collision theory for hard spheres 5 Å across run on MoF₅ + Al(CH₃)₃ → Mo(CH₃)F₄ + Al(CH₃)₂F (gas-phase ligand exchange) (remark: not checked against measurements; no saddle was found, and the real rate may be far lower) finished: log10 of an upper bound on the rate constant in cm³ molecule⁻¹ s⁻¹ (100 °C, high-pressure limit) = -9.5, log10 of an upper bound on the rate constant in cm³ molecule⁻¹ s⁻¹ (200 °C, high-pressure limit) = -9.5, log10 of an upper bound on the rate constant in cm³ molecule⁻¹ s⁻¹ (300 °C, high-pressure limit) = -9.4, log10 of an upper bound on the rate constant in cm³ molecule⁻¹ s⁻¹ (400 °C, high-pressure limit) = -9.4
r2SCAN-D4//PBE0-D3(BJ) run on gas-phase reaction GaCl2(NHMe) → GaHCl2 + HN=CH2 (remark: not checked against measurements) finished: reaction enthalpy at 298 K = 147.8 kJ/mol
DD-RSH-CAM run on 2H-MoS2 (P63/mmc), interstitial Cu finished: distance from the Cu atom to its nearest neighbour, S (charge +1) = 2.16 Å, distance from the Cu atom to its nearest neighbour, S (charge 0) = 2.16 Å
transition-state theory on rev-vdW-DF2//r2SCAN+rVV10 run on (100) silicon with a 2×1 dimer reconstruction and every dimer atom singly H-terminated, etch step H2O2(g) → H2O (near the surface, with no covalent bond to it) + O (on the site's own Si and its neighbour Si), with the surface's Si-Si parted (the first reaction of H2O2 near the Si-O back bond of (*O)(*Si)(*SiH)SiH; O inserted in one of its back bonds), 1.18 nm² surface cell (remark: r2SCAN+rVV10 missed its lab check on barriers; another bond may react more easily) finished: log10 of the rate of crossing the barrier in s⁻¹ (from the gas at 1 Torr, per free site, 25 °C) = 1.4, log10 of the rate of crossing the barrier in s⁻¹ (from the gas at 1 Torr, per free site, 250 °C) = 1.8, log10 of the rate of crossing the barrier in s⁻¹ (from the gas at 1 Torr, per free site, 600 °C) = 2.3, log10 of the rate constant of crossing the barrier in s⁻¹ (from the adsorbed state, 25 °C) = 7.0, log10 of the rate constant of crossing the barrier in s⁻¹ (from the adsorbed state, 250 °C) = 9.3, log10 of the rate constant of crossing the barrier in s⁻¹ (from the adsorbed state, 600 °C) = 10.6
ωB97X-D3(BJ) run on gaseous MoO2Br, name: bromodioxomolybdenum finished: harmonic wavenumber (mode 1 of 6 in ascending order) = 108 cm-1, harmonic wavenumber (mode 2 of 6 in ascending order) = 150 cm-1, harmonic wavenumber (mode 3 of 6 in ascending order) = 271 cm-1, harmonic wavenumber (mode 4 of 6 in ascending order) = 390 cm-1, harmonic wavenumber (mode 5 of 6 in ascending order) = 1032 cm-1, harmonic wavenumber (mode 6 of 6 in ascending order) = 1088 cm-1
r2SCAN run on wurtzite ZnO (P63mc), interstitial O, charge 0, C1 but nearly Cs symmetry, local vibrational mode: the 2nd highest of 4, mostly of atoms other than the defect's O (remark: its lab check passed, but had no case like this; may lie within the host's longitudinal optical band) finished: harmonic wavenumber = 610 cm-1
r2SCAN+rVV10 + harmonic transition-state theory on rescaled r2SCAN geometries and vibrations run on intermetallic Ni₃Al (Pm3̄m), migration of the B interstitial (remark: not checked against measurements; run without spin, though r2SCAN would give the crystal moments) finished: log10 of the diffusivity in m²/s (100 °C) = -39.5, log10 of the diffusivity in m²/s (400 °C) = -24.3, log10 of the diffusivity in m²/s (800 °C) = -17.2, activation energy of diffusion (Arrhenius slope at 400 °C) = 2.53 eV, log10 of the diffusion prefactor D0 in m²/s (400 °C) = -5.3
RPBE ΔSCF on r2SCAN+rVV10 geometries run on clean Ru(0001), C atom (bonded to H and 2 C, and to Ru of the surface; one of 2 alike) of intact adsorbed Mo(C6H6)2, adsorbate coverage of 0.99 per nm² (remark: not checked against measurements; partly dissociated, with a bond stretched by over 18%; at best metastable, as a reacted form is lower) finished: core-level C 1s binding-energy shift (relative to C bonded to H, 2 C and Mo in gaseous Mo(C6H6)2, after adding the adsorbate-free surface's work function) = -0.61 eV
LC-ωPBE-D3(BJ)/SMD//B3LYP-D4 run on the aqueous cleavage of the Si-N bond of SiF3-NHSiH3 (a cluster model of silicon nitride) by HF2⁻ with NH4⁺, 3 further explicit waters, etchant at 1 mol/L, its parts already together, associative path (remark: this method missed its lab check) finished: Gibbs energy of the product complex relative to the separated reactants (25 °C) = -71.9 kJ/mol
ωB97M-V//ωB97X-D3(BJ) run on IrCl(OH) + Cl⁻ channel of DEA to gaseous IrCl₂(OH) (remark: not checked against measurements; a ground state's spin is unsure) finished: thermochemical threshold energy at 0 K = -0.97 eV
ωB97M-V//ωB97X-D3(BJ) run on dissociation of gaseous TiCl₄(CO)⁻ into TiCl₄⁻ and CO (remark: not checked against measurements; far from the other functionals) finished: dissociation energy at 0 K = 0.09 eV
r2SCAN+rVV10//rev-vdW-DF2 run on SiH₂CH₂CHCH₂* → CH₂CHCH₂* + SiH₂* on Si-terminated NiSi₂(111) (remark: not checked against measurements) finished: reaction energy (each species adsorbed separately) = 0.29 eV
HISS run on wurtzite AlN (P6₃mc), N-on-Al antisite defect, M_tot = 1 μ_B at q = +1, M_tot = 0 μ_B at q = 0 (remark: this method missed its lab check) finished: transition level above valence band (+1/0) = 2.71 eV, transition level below conduction band (+1/0) = 3.91 eV
ωB97M-V/SMD//B3LYP-D4 run on aqueous cleavage of the Si-C bond of SiF-CH2 at a corner of the cage Si4(CH2)6, whose other corners bear H (a cluster model of SiC) by acid hydrolysis with H3O⁺, 3 more waters included explicitly, 1 mol dm⁻³ etchant, proceeds directly with no adduct (remark: this method missed its lab check; probably too high, as the hydronium must stay beside the bond) finished: electronic energy of the reactant complex relative to the separated reactants = -26.9 kJ/mol, electronic energy of the transition state relative to the separated reactants (Si-O forms, Si-C breaks and 4 H transfers) = 133.8 kJ/mol, electronic energy of the product complex relative to the separated reactants = -92.8 kJ/mol
HISS run on interstitial H near the interface of amorphous HfO2 on amorphous In3GaZn2O8, 0.2 Å into the amorphous HfO2 from interface 1, bonded to 1 O at charge +1, bonded to 1 In + 1 Zn at charge -1 (remark: one site in one model; shallow levels aren't counted) finished: stable charge across the gap of amorphous In3GaZn2O8 = 1 e
detailed balance with unit sticking on r2SCAN+rVV10//rev-vdW-DF2 run on IrCl3 adsorbed on Ir(111) (remark: the same calculation in rev-vdW-DF2 missed its lab check on binding energies) finished: log10 of the desorption rate constant in s⁻¹ (200 °C) = -33.7, log10 of the desorption rate constant in s⁻¹ (300 °C) = -24.6, log10 of the desorption rate constant in s⁻¹ (400 °C) = -18.3
LDA on r2SCAN+rVV10 geometries run on freestanding Hf₀.₅Zr₀.₅O₂ membrane with (111) faces and 5 cation layers, derived from the monoclinic P21/c polymorph, alternating Hf and Zr planes, 3 HCl adsorbed per 49 Å² cell on each surface (remark: not checked against measurements; sensitive to the arrangement of H) finished: magnitude of the difference between its faces' vacuum levels = 0.77 eV
PBE0-D3(BJ)//ωB97X-D3(BJ) run on the gas-phase dissociative electron attachment e⁻ + NbEtF4 → NbF4⁻ + C2H5 (remark: not checked against measurements) finished: thermochemical threshold energy at 0 K = 0.77 eV
r2SCAN+rVV10 run on Mo(110)-(2×1)-O (θ = 1/2, 3-fold hollow sites), surface Mo atom (bonded to H, O and 10 Mo; 1.1 Å below the adsorbate-free surface's top heavy atom) beside the adsorbed product of the step H2O → OH* + H* (H2O dissociates at a bond to H), adsorbate coverage of 0.89 per nm² (remark: the product may have lower forms) finished: bond length Mo-H = 1.85 Å, bond length Mo-O = 2.04 Å, shortest bond length Mo-Mo = 2.65 Å, longest bond length Mo-Mo = 3.21 Å
PBEsol run on non-polar Pbcn phase of HfO₂ with 3.12% of the cations replaced by Co and 1.56% of the O sites vacant for charge compensation, fully relaxed, single Hf₃₁CoO₆₃ SQS (remark: not checked against measurements) finished: energy relative to the polar Pca21 phase = 75.2 meV per formula unit
detailed balance with unit sticking on r2SCAN+rVV10//rev-vdW-DF2 run on adsorbed CH₃CH(CH₃)NCHCH₃ on Ni/Si-terminated NiSi(111) (remark: the same calculation in rev-vdW-DF2 missed its lab check on binding energies) finished: log10 of the desorption rate constant in s⁻¹ (200 °C) = -6.3, log10 of the desorption rate constant in s⁻¹ (300 °C) = -1.9, log10 of the desorption rate constant in s⁻¹ (400 °C) = 1.2
HSE06 run on substitutional W on an Ga site with added H near the amorphous SiO₂/amorphous InGaZnO₄ interface, distance from interface 1 into the amorphous InGaZnO₄: 2.7 Å (remark: one site in one model) finished: net spin moment (charge state +2) = 0.00 μB
harmonic transition-state theory on r2SCAN+rVV10//rev-vdW-DF2 run on the reaction CH3N(CH3)CHO* → CH3N(CH)CH3* + O* on Cu(111) (remark: the same calculation in rev-vdW-DF2 missed its lab check on barriers) finished: log10 of the forward rate constant in s⁻¹ (200 °C) = -5.1, log10 of the forward rate constant in s⁻¹ (300 °C) = -2.1, log10 of the forward rate constant in s⁻¹ (400 °C) = 0.0, log10 of the backward rate constant in s⁻¹ (300 °C, per site at unit coverages) = 7.8, log10 of the reaction probability per collision from the gas (300 °C) = -11.4
LDA run on SnS₂ (top)/GaSe (bottom) bilayer with antiparallel orientation and AbbA BaC stacking, stacking sequence read from the bottom up, capital letters denote anions, lattice-matched by strain (remark: not checked against measurements) finished: valence band maximum relative to the vacuum above = -6.070 eV, conduction band minimum relative to the vacuum above = -5.521 eV
r2SCAN-D4//PBE0-D3(BJ) run on gas-phase reaction IrCp(CO)2 → Ir(CO)2 + Cp (remark: not checked against measurements; spin-orbit coupling is treated only roughly) finished: bond dissociation enthalpy at 298 K = 387.4 kJ/mol
r2SCAN + transition-state theory run on V_O in amorphous In-Zn-O (In:Zn = 1:2 at. ratio), independent structural model 3 with 156 atoms (remark: a learned potential made the glass; not checked against measurements) finished: log10 of the defect's diffusivity in cm²/s (at 100 °C, Fermi level at the conduction band minimum, with trapping at charge 0) = -19.4, log10 of the defect's diffusivity in cm²/s (at 200 °C, Fermi level at the conduction band minimum, with trapping at charge 0) = -15.7, log10 of the defect's diffusivity in cm²/s (at 300 °C, Fermi level at the conduction band minimum, with trapping at charge 0) = -13.2, log10 of the defect's diffusivity in cm²/s (at 400 °C, Fermi level at the conduction band minimum, with trapping at charge 0) = -11.5
r2SCAN run on Pt (Fm-3m), Ta on Pt's site at the coherent twin boundary on (111) (remark: this method missed its lab check; the reference site may not be converged) finished: change in the fault energy per 1% of sites (estimated for a dilute random solution) = -4.3 mJ/m²
r2SCAN run on tungsten nitride (WN) (Pm3̄m), Li substitutional on W finished: Bader charge of Li = 0.86 e, magnetic moment of Li = 0.0 μB, relaxation volume = -2.0 Å³, shortest Li-N distance = 2.08 Å
HSE06 run on rutile SnO₂, tin–oxygen divacancy, charge -1, spin 1/2, about C1 symmetry, nucleus: Sn with 6 O at 1.97 to 2.10 Å, 3.82 Å from the atom with the most spin (remark: the isotropic part lacks core polarization) finished: isotropic ¹¹⁹Sn hyperfine coupling a = 10.5 MHz, axial ¹¹⁹Sn hyperfine coupling b (A∥ = a + 2b) = -0.49 MHz
transition-state theory on r2SCAN+rVV10 run on amorphous TiO2 with 4.1 OH per nm², tricarbonyl(trimethylenemethane)ruthenium adsorbed on a full inhibitor layer of butanethiol (bound by BuSH + OH* → C4H9S* + H2O; 2.7 per nm²), less one molecule per cell,, 1.46 nm² cell (remark: not checked against measurements; one patch of a glass that a learned potential made; with estimated vibrations) finished: Arrhenius activation energy of molecular desorption (250 °C) = 0.50 eV, log10 of the prefactor of molecular desorption in s⁻¹ (250 °C) = 17.6, log10 of the rate constant of molecular desorption in s⁻¹ (150 °C) = 11.6, log10 of the rate constant of molecular desorption in s⁻¹ (250 °C) = 12.7
r2SCAN+rVV10 run on hydroxylated β-Ga₂O₃(010) with 5.8 terminal and 5.8 bridging OH/nm², reaction O-H* + MgCp2 → O-Mg(C5H5)* + CpH (first ligand exchange), 1.37 nm² surface cell (remark: not checked against measurements) finished: adsorption energy before reaction (negative if bound) = -1.68 eV, reaction energy (from the separated reactants to the separated products) = -1.29 eV, reaction energy (from the separated reactants to the separated products, at the best site found) = -1.88 eV, reaction energy (from the separated reactants to the adsorbed products, before desorption) = -2.04 eV, desorption energy of the gaseous product = 0.75 eV
rev-vdW-DF2 run on In-substituted Al₃Sc(111) (one Al replaced in the terminating Al/Sc plane) finished: height of In above the clean surface's top atoms = 0.39 Å, displacement of In from the lattice site = 0.39 Å, distance from In to the nearest Al = 2.96 Å, distance from In to the nearest Sc = 2.98 Å, Bader charge of In = -0.53 e, largest displacement of a host atom = 0.06 Å